DFT-r2SCAN gives the (100) surface of FeNi3 [C2/m, #12] (FeNi termination above 2 Ni and, on the other side, 2 Ni termination above FeNi) a mean surface energy of 2.14 J/m² and a mean tensile surface stress averaged over directions of 2.3 N/m.
DFT-r2SCAN predicts that the (01-12) surface of CuGeAsS [R3m] (ending in AsS over Ge and, on the other side, ending in Cu over Ge) has a mean surface energy of 0.65 J/m² and a mean tensile surface stress averaged over directions of 1.0 N/m.